{"compound": "boundary diffusion of In in hcp Ru along the (101̄2)[12̄10] symmetric tilt boundary", "method": "DFT (PBEsol)", "remark": "the same calculation in r2SCAN missed its lab check", "energy of the substitutional In above the most stable state of In there [eV]": 0.00, "energy of the pair of substitutional In and a vacancy on Ru sites above the most stable state of In there [eV]": 1.06}